clean α-Al2O3(0001) slab, surface Al atom (bonded to 3 O, and to F of the adsorbate; 0.7 Å above the adsorbate-free surface's top heavy atom; one of 2 alike) beside reacted MoF6 (split into F4Mo (on Al and O) and 2 × F (on Al)), surface coverage 0.73 nm⁻² / r²SCAN ΔSCF on r²SCAN+rVV10 geometries (remark: its lab check passed, but had no case like this; other products may be lower) / Al 2p3/2 binding energy shift relative to the substrate peak 0.18 eV / Al 2p3/2 initial-state shift vs. the substrate line -0.40 eV / final-state term of ΔEB(Al 2p3/2) relative to the substrate peak 0.58 eV
AlN(10-10), with one NH2 on each top Al and one H on each top N, Al atom (in CH3Al; bonded to C, and to 3 N of the surface) of the adsorbed product of the step N-H* + N-AlMe2* → (N)2AlMe* + CH4 (earlier: AlMe3 monomer binds at N-H and loses Me as CH4), coverage 1.08 per nm² / r²SCAN ΔSCF on r²SCAN+rVV10 geometries (remark: not checked against measurements; the product may have lower forms) / core-level shift (CLS) of Al 2p3/2 relative to aluminum coordinated to 3 C in the free AlMe3 molecule -1.77 eV / initial-state part of the Al 2p3/2 shift (relative to Al bonded to 3 C in gaseous AlMe3) -0.25 eV / final-state (screening) part of the Al 2p3/2 shift (relative to Al bonded to 3 C in gaseous AlMe3) -1.52 eV